Calculated properties

amorphous SiO2 with 4.1 OH per nm², C atom (in a molecule with no bond to the surface; bonded to 2 H and 2 C) of intact adsorbed (2,4-dimethylpentadienyl)(ethylcyclopentadienyl)ruthenium, coverage 0.69 per nm²; r²SCAN ΔSCF on r²SCAN+rVV10 geometries (remark: not checked against measurements; one small patch, and a learned potential made the glass; the surface is metastable, as it has a lower form); core-level C 1s binding-energy shift (relative to C bonded to 2 H and 2 C in gaseous Ru(EtCp)(dmpd)): -0.34 eV; initial-state part of the C 1s shift (relative to C bonded to 2 H and 2 C in gaseous Ru(EtCp)(dmpd)): 0.29 eV; final-state (screening) part of the C 1s shift (relative to C bonded to 2 H and 2 C in gaseous Ru(EtCp)(dmpd)): -0.63 eV
clean (100) surface of TiN, inhibitor layer of trichloro(propyl)silane (bound by Si(nPr)Cl3 → SiC3H7Cl2* + Cl*), 1.78 nm² cell; optB88-vdW//r²SCAN+rVV10 (remark: r2SCAN+rVV10 missed its lab check on layers' densities and losses; its electronic state is in doubt); mean reaction energy of the molecules added between 0 and 0.6 per nm²: -2.46 eV; mean reaction energy of the molecules added between 0.6 and 1.1 per nm²: -2.42 eV; mean reaction energy of the molecules added between 1.1 and 1.7 per nm²: -2.27 eV; mean reaction energy of the molecules added between 1.7 and 2.2 per nm²: -1.59 eV
Al(C2H5)Br/Al3Ta(110) (Al-terminated); rev-vdW-DF2; nearest-neighbour Al_ads–Ta_surf distance: 2.69 Å; d_min(Al_ads-Al_surf): 2.93 Å; nearest-neighbour Br_ads–Al_surf distance: 2.58 Å; intramolecular Al–Br bond length of the adsorbed species: 2.53 Å; intramolecular Al–C bond length of the adsorbed species: 1.99 Å; longest C-H bond length in the adsorbate: 1.11 Å
cubic BAs in F-43m, Cu on B's site, charge -2; HSE06 (partly with r²SCAN force constants) + T-matrix (remark: not checked against measurements); ν_res for phonon scattering: 3.4 THz
rock-salt ZrN in Fm-3m, vacancy-assisted diffusion of substitutional O on N sites, path: the lowest for long-range travel; RPBE (remark: a rival form or path lies close; not checked against measurements); migration volume (positive if pressure raises the barrier): 7.8 Å³; biaxial strain sensitivity of the activation energy for migration, (001) plane, tension positive, signed minimum over orientations: -277 meV/%; strain derivative of the migration barrier for biaxial strain in the (001) plane (tensile positive), maximum over orientations: -130 meV/%; minimum strain derivative of the migration barrier over orientations, uniaxial stress along [100] (tensile strain positive): -115 meV/%; largest (most positive) strain coefficient of the migration energy among orientations, under uniaxial tension along [100]: 6 meV/%
non-crystalline InGaZnO4 formed by cooling at 3 kelvin per picosecond, In atom (bonded to 4 O; to 5 O without the defect; 3.23 Å from the defect) at an O vacancy (charge +2; the missing O was bonded to 1 In, 1 Ga and 1 Zn; nearest metals Zn at 2.3 Å, Zn at 2.8 Å, Ga at 3.0 Å, Ga at 3.0 Å and In at 3.2 Å); DFT-r2SCAN (remark: such values missed their lab check, which had only other elements; a learned potential made the glass); quadrupole coupling constant C_Q of ¹¹⁵In: -329 MHz; electric-field-gradient (EFG) asymmetry η: 0.57
ZrO2 (Pca2₁) doped with Ce at 12.5% of the cation sublattice, (001) film at +2% biaxial strain, one quasi-random Zr28Ce4O64 cell; DFT-r2SCAN (remark: not checked against measurements); a-axis lattice parameter: 5.429 Å; b-axis length: 5.226 Å; unit-cell edge c: 5.097 Å
amorphous In-Ga-O with In:Ga = 1:5, O vacancy holding one H (charge +1); DFT-r2SCAN (remark: not checked against measurements; a learned potential made the glass; without the cell's charged background, about 0.2 eV higher per unit of positive charge; with the core hole its sign may differ; some sites include a lasting rearrangement of the glass); initial-state O 1s core-level shift (CLS) in binding energy versus the same atoms in the pristine host, averaged first over O within a 4 Å radius of the defect and then over 6 defect sites: 0.19 eV; lowest of 6 per-site averages of the initial-state O 1s XPS binding energy shift for oxygen within 4 Å of the defect, with respect to the same atoms in its absence: 0.03 eV; initial-state O 1s core-level shift (CLS) in binding energy, averaged over O within a 4 Å radius of the defect versus the same atoms in the pristine host, highest among 6 defect sites: 0.33 eV
(001)-oriented polar orthorhombic ZrO2 (space group Pca2_1) between short-circuited (110)-oriented tungsten electrodes, 6 cation planes thick, bcc W strained to fit the film, abrupt single-domain model, polarization counted from cubic fluorite; RPBE on r²SCAN+rVV10 geometries (remark: the same calculation in HSE06 missed its lab check; the film is so thin that its interfaces distort its middle); φBn at the interface where P points from the electrode into the film: 1.38 eV; electron Schottky barrier height with polarization pointing toward the interface: 1.53 eV; Schottky barrier for holes ΦBp (P away from the contact): 2.61 eV; hole injection barrier at the electrode to which the polarization points: 2.46 eV
amorphous In-Ga-Zn oxide (In:Ga:Zn = 4:1:1), O atom (bonded to 2 In and 1 Ga; 2.79 Å from the defect) at an O vacancy (charge 0; the missing O was bonded to 2 In and 1 Ga; nearest metals In at 1.6 Å, In at 1.8 Å, Ga at 2.8 Å, In at 3.2 Å and In at 3.9 Å); DFT-r2SCAN (remark: not checked against measurements; a learned potential made the glass; includes a lasting rearrangement of the glass; with the core hole its sign may differ); O 1s binding energy shift without final-state effects, relative to the O average in the defect-free film: 0.05 eV; O 1s binding energy shift in the initial-state approximation, relative to the same atom without the defect: 0.33 eV
a-InGaZnO (In:Ga:Zn = 3:1:1) with one O atom replaced by N, at an O site originally bonded to Zn at 1.91 Å, Zn at 1.94 Å, In at 2.10 Å, Fermi level at the conduction band minimum, against ½N2 and ½O2; DD-PBE0 (remark: a learned potential made the glass; not checked against measurements, and a related check on crystals missed; a single hole may be bound too weakly; one site in one model; may include the glass's own relaxation); defect formation energy, q = 0: 4.36 eV
amorphous In-Ga-Zn oxide (In:Ga:Zn = 1:1:4), O atom (bonded to 1 In, 1 Ga and 2 Zn; 2.78 Å from the defect) at an O vacancy (charge +2; the missing O was bonded to 1 In and 3 Zn; nearest metals In at 2.0 Å, Zn at 2.4 Å, Zn at 2.4 Å, Zn at 2.5 Å and Zn at 3.1 Å); LAK on r²SCAN geometries (remark: such values missed their lab check; a learned potential made the glass); ¹⁷O quadrupole coupling constant (C_Q): 3.39 MHz
α-Al2O3, point defect Cd_{Al}, charge -1, no free-carrier scattering, 1e20 defects/cm³, averaged over directions; r²SCAN + T-matrix and Boltzmann transport (remark: this method missed its lab check on dopants that give free carriers; the defect's scattering is probably a little low; may not be converged in the phonon mesh); lattice thermal conductivity (T = 300 K, boundary mean free path Λb = 20 nm): 10.9 W/(m·K); lattice thermal conductivity (T = 300 K, boundary mean free path Λb = 100 nm): 16.6 W/(m·K); lattice thermal conductivity (T = 300 K, boundary mean free path Λb = 1000 nm): 23.2 W/(m·K)
bare Ir(111) surface, Cl atom (in Cl3Ge; bonded to Ge, and to Ir of the surface; one of 2 alike) of reacted GeCl4 (split into Cl3Ge (on Ir) and Cl (on Ir)), coverage 0.98 per nm²; RPBE ΔSCF on r²SCAN+rVV10 geometries (remark: not checked against measurements; other products may be lower); Cl 2p3/2 binding energy shift relative to Cl bonded to Ge in gas-phase GeCl4 (work function of the adsorbate-free surface added): -2.47 eV
gas-phase reaction SeH(hmds) → Se + SiMe3(NHSiMe3), hmds: bis(trimethylsilyl)amido; ωB97M-V//PBE0-D3(BJ) (remark: not checked against measurements; the products need a change of spin); Δ‡H at 298 K (one step): 143.7 kJ mol⁻¹; Gibbs free energy of activation at 298 K and 1 bar (one step): 145 kJ mol⁻¹; Gibbs free energy of activation at 500 K and 1 bar (one step): 147 kJ mol⁻¹; Gibbs free energy of activation at 700 K and 1 bar (one step): 149 kJ mol⁻¹
CH3CH2CH2_ads → CH3CHCH2_ads + H_ads on aluminum-terminated theta-phase CuAl2(001); r²SCAN+rVV10//rev-vdW-DF2 (remark: not checked against measurements); ΔrE for separately adsorbed species: 0.11 eV
gaseous TiCl2(NH3)⁻, doublet, anion of: amminedichlorotitanium; ωB97X-D3(BJ) (remark: a ground state's spin is unsure); shortest central atom–ligand distance d(Ti–Cl): 2.309 Å; longest Ti(center)–Cl(ligand) distance: 2.327 Å; r(Ti-N): 2.201 Å; chlorine–titanium–chlorine angle: 133 deg; minimum bond angle θ(Cl–Ti–N): 94 deg; maximum Cl–Ti–N valence angle: 133 deg
Si(100) 2×1 with both atoms of every dimer bearing one H, etch step (*Ge)2(*GeH)SiH + H(g) → (*Ge)(*GeH)SiH2 + *Ge• (H• breaking the Si-Ge back bond, from the Si side; Ge in place of three of the site's Si neighbours), 1.18 nm² cell; r²SCAN+rVV10; zero-point energy correction to the reaction energy, from separated reactants to product: 0.19 eV
4H-SiC, 4H polytype, quasi-cubic (k) C site; DFT-r2SCAN; d_C–Si (4 nearest Si): 1.89 Å; C–Si bond-stretching force constant (4 nearest Si neighbours): 10.1 eV/Å²
dissociative electron ionisation of isolated C2HCl3 (products: CCl2, CHCl⁺, 2 e⁻), parent molecule: trichloroethylene; CCSD(T)//ωB97X-D3(BJ); 0 K thermochemical limit for the reaction: 14.86 eV
pristine W(110), reaction Mo(CO)6 → Mo(CO)5* + CO* at a full inhibitor layer of trimethylamine (bound by NMe3 → C3H8N* + ½ H2; 3.4 per nm²), less one molecule per cell,, 1.48 nm² cell, gas at 10 Pa; transition-state theory on optB88-vdW//r²SCAN+rVV10 (remark: not checked against measurements; an upper limit; the inhibitors move aside, over an unknown barrier; with estimated vibrations); common logarithm of the net per-site reaction rate in s⁻¹ at 150 °C, competition from other reactions ignored: 4.2; common logarithm of the net per-site reaction rate in s⁻¹ at 250 °C, competition from other reactions ignored: 4.2; common logarithm of the net per-site reaction rate in s⁻¹ at 350 °C, competition from other reactions ignored: 4.1
Al(CH3)3(ads) → Al(CH3)2(ads) + CH3(ads) on Ni(111); rev-vdW-DF2 (remark: this method puts whole depositions too far uphill); ΔrE for separately adsorbed species: -0.44 eV
gas-phase bond fission of CCl3Br yielding CCl2Br + Cl; PBE0-D3(BJ)//ωB97X-D3(BJ) (remark: not checked against measurements); bond dissociation energy at 0 K: 2.78 eV
an isolated pair of neutral Zr and Nb atoms, lowest electronic state found, head-on collision, by centre-of-mass energy; scalar-relativistic PBE0 (remark: not checked against measurements); apsis of the collision at 1 eV: 1.709 Å; apsis of the collision at 3 eV: 1.656 Å; apsis of the collision at 10 eV: 1.534 Å; apsis of the collision at 30 eV: 1.364 Å; apsis of the collision at 100 eV: 1.132 Å; apsis of the collision at 300 eV: 0.905 Å
wurtzite GaN in P63mc, point defect N_{Ga}, charge +2, Cs symmetry, local vibrational mode: the highest of 7, mainly a stretch of N-N; RPBE at r²SCAN's lattice; harmonic vibrational frequency: 872 1/cm
CHCHCHCHC adsorbed on Ni/Si-terminated NiSi(010) (axes b < a < c); rev-vdW-DF2 (remark: the surface itself rearranges); nearest-neighbour C_ads–Si_surf distance: 1.86 Å; nearest-neighbour C_ads–Ni_surf distance: 2.05 Å; d_max(C-C) within the adsorbate: 1.43 Å; longest C-H bond length in the adsorbate: 1.10 Å
Rh(CH2CHCH2)3* → Rh(CH2CHCH2)2(CH2CHCH)* + H* on Rh(111) precovered with 5.1 H/nm², 1.57 nm² cell; harmonic transition-state theory on r²SCAN+rVV10//rev-vdW-DF2 (remark: the same calculation in rev-vdW-DF2 missed its lab check on clean surfaces' barriers; the slab's lower magnetic state isn't used; may be too fast, as any rise to the separated fragments isn't counted); log10 k_fwd (s⁻¹) at 200 °C: 9.0; log10 k_fwd (s⁻¹) at 300 °C: 9.6; log10 k_fwd (s⁻¹) at 400 °C: 10.1
amorphous Ga-Zn-O with Ga:Zn = 1:5, Zn atom (bonded to 4 O; 2.45 Å from the defect) at interstitial H (charge +1; as a hydroxyl; nearest metals Zn at 2.4 Å, Zn at 2.6 Å, Zn at 2.6 Å, Zn at 2.6 Å and Zn at 2.7 Å); HSE06 on r²SCAN geometries (remark: such values missed their lab check; a learned potential made the glass); nuclear quadrupole coupling constant C_Q of ⁶⁷Zn: -11.6 MHz
amorphous HfO2 surface bearing 6.7 OH groups per nm², reaction O-H* + Ru(tmm)(CO)3 → O-Ru(CO)3(tmm·H)* (Ru(tmm)(CO)3 = tricarbonyl(trimethylenemethane)ruthenium) at a full inhibitor layer of acetylacetone (enol) (bound by Hacac + OH* → C5H7O2* + H2O; 3.3 per nm²), 1.19 nm² cell; ωB97M-V//r²SCAN+rVV10 (remark: not checked against measurements; a higher saddle may lie on the way; a surface atom is drawn up, over an unknown barrier; an unconfirmed saddle; one patch of a glass that a learned potential made); energy of the transition state with respect to the separated reactants: 2.95 eV; activation barrier relative to the adsorbed state: 3.57 eV; change in transition-state energy on inhibition, inhibited minus uninhibited, most favourable site on each surface: 2.40 eV
reaction Ru(Me-amd)(CO)2* → Ru(CO)2* + Me-amd* on Ru/Si-terminated CsCl-type RuSi(110), Me-amd: N,N'-dimethylacetamidinate; optB88-vdW//rev-vdW-DF2 (remark: the same calculation in rev-vdW-DF2 missed its lab check; the saddle has no imaginary mode on a rigid slab; the surface itself rearranges); energy barrier for the surface reaction from the adsorbed initial state: 0.42 eV
gas-phase dissociative electron attachment e⁻ + InMe(nBu) → In(nBu)⁻ + CH3; PBE0-D3(BJ)//ωB97X-D3(BJ) (remark: not checked against measurements); 0 K thermochemical limit for the reaction: 0.87 eV
near-interface As dangling-bond trap with Al, Ga and In back bonds (one of each) for Al2O3 on As-terminated In0.5Ga0.5As(001), 0.8 Å into the In0.5Ga0.5As from interface 2, the lower As-terminated (001) face of In0.5Ga0.5As against Al2O3, Fermi level at the VBM of In0.5Ga0.5As, against H2 molecules; HISS (remark: one site in one model; not checked against measurements); formation energy relative to the H-passivated site (q = -1): 0.89 eV